Within DFT (r2SCAN), Ti6NbRh5 (Immm, orthorhombic) is found to have a volume of 15.0 Å³ per atom.